DFT results

c-BN, complex of substitutional carbon on the nitrogen site and substitutional carbon on the nitrogen site, charge +1, spin 1/2, about C2v symmetry, nucleus: B with 3 N at 1.56 to 1.57 Å and 1 C at 1.57 Å, 1.57 Å from the atom with the most spin, mean of 4 alike
functional: PBEsol on HSE06 geometries
isotropic hyperfine parameter a for ¹¹B: -4.21 MHz
b(¹¹B) (A∥ = a + 2b): 0.79 MHz
C_Q(¹¹B): -1.11 MHz
atomic spin population (Voronoi partitioning): 0.005 electrons